First-principles data

Crystal  Theory  Remark  log10 of the forward rate constant in s⁻¹ at 200 °C  log10 of the forward rate constant in s⁻¹ at 300 °C  log10 of the forward rate constant in s⁻¹ at 400 °C  log10 k$_{b}$ (s⁻¹ per site, unit coverages) at 300 °C  Base-10 logarithm of the reactive sticking coefficient at 300 °C
CF$_{2}$CO* dissociation into CF$_{2}$* and CO* on Ir(211)  harmonic transition-state theory on optB88-vdW//rev-vdW-DF2  the same calculation in rev-vdW-DF2 missed its lab check on barriers  13.0  13.1  13.1  -4.7  0.0